DFT results

product complex of the gas-phase ligand exchange Al(CH3CH(CH3)O)(CH3)2 + AlH3 → AlH(CH3CH(CH3)O)(CH3) + AlH2(CH3), 2S+1 = 1 | ωB97X-D3(BJ) | O-Al Mayer bond order (additional bond between the two reactants): 0.64 | total Hirshfeld charge on the first reactant's atoms: 0.03 e